Computed values

Compound	Space group	Case	Functional	Result
trigonal B2AsSb	#156	biaxially strained by -0.8% in the (0001) plane	DFT (PBE)	lowest zone-center optical phonon frequency (negative if imaginary) 108.3 cm^-1
tetragonal SnSiO4	#82	biaxially strained by -0.5% in the (110) plane	DFT (PBEsol)	lowest zone-center optical phonon frequency (negative if imaginary) 120.5 cm^-1; average high-frequency dielectric constant 2.642; n_avg (long-wavelength limit, mean over directions) 1.625
Ga3Al2As5	R3m	-	PET-OMat-S (machine-learned potential)	lowest zone-center optical phonon frequency (negative if imaginary) 43.28 cm^-1
orthorhombic SnGeO4	#65	uniaxial ε_[100] = +1.5%, ε⊥ = 0	DFT (PBE)	lowest zone-center optical phonon frequency (negative if imaginary) 128.8 cm^-1